{"compound": "CuMnO₂", "space_group": "C2/m, monoclinic", "system": "temperature: 300", "method": "Boltzmann equation in the hybrid HSE06", "average phonon linewidth-to-frequency ratio at room temperature from the Boltzmann transport equation with HSE06 [%]": 1.67, "off-diagonal fraction κOD/κL at room temperature from phonon Boltzmann transport at the HSE06 level [%]": 0.53}
{"compound": "LiMo₂O₈Sm", "space_group": "P2/c, monoclinic", "method": "Boltzmann equation in the hybrid HSE06", "average phonon linewidth-to-frequency ratio at room temperature from the Boltzmann transport equation with HSE06 [%]": 11.59}
{"compound": "rutile F₂Mn", "space_group": "P4₂/mnm, tetragonal", "system": "temperature: 300", "method": "Boltzmann equation in the hybrid HSE06", "average phonon linewidth-to-frequency ratio at room temperature from the Boltzmann transport equation with HSE06 [%]": 3.25, "off-diagonal fraction κOD/κL at room temperature from phonon Boltzmann transport at the HSE06 level [%]": 5.19}
{"compound": "Cu₂GeHgSTe₃", "space_group": "Cm, monoclinic", "system": "temperature: 300", "method": "Boltzmann equation in the hybrid HSE06", "average phonon linewidth-to-frequency ratio at room temperature from the Boltzmann transport equation with HSE06 [%]": 3.11, "off-diagonal fraction κOD/κL at room temperature from phonon Boltzmann transport at the HSE06 level [%]": 5.12}